- rhombohedral intermetallic LaPdCu₂ (space group #160): PET-OMat-S (machine-learned potential) second-order elastic constant C44 20.82 GPa, ν_H 0.347, polycrystalline longitudinal sound velocity 3.799 km s⁻¹, isotropic aggregate V_S 1.839 km s⁻¹, θ_D from elastic constants 228.2 K
- tetragonal Nb₃CN₂ (space group #139): PET-OMAD-S (machine-learned potential) second-order elastic constant C44 113.5 GPa, ν_H 0.278, polycrystalline longitudinal sound velocity 7.727 km s⁻¹, isotropic aggregate V_S 4.288 km s⁻¹, θ_D from elastic constants 644.3 K
- rhombohedral calcium magnesium silicide (Ca₂MgSi₃) (space group #166): PET-MAD-S 1.6 (machine-learned potential) second-order elastic constant C44 39.71 GPa, ν_H 0.234, polycrystalline longitudinal sound velocity 6.357 km s⁻¹, isotropic aggregate V_S 3.745 km s⁻¹, θ_D from elastic constants 456.1 K
- trigonal hafnium molybdenum carbide (HfMo₂C₃) (space group #164): SevenNet-l3i5 (machine-learned potential) second-order elastic constant C44 170.8 GPa, ν_H 0.324, polycrystalline longitudinal sound velocity 6.913 km s⁻¹, isotropic aggregate V_S 3.524 km s⁻¹, θ_D from elastic constants 527.4 K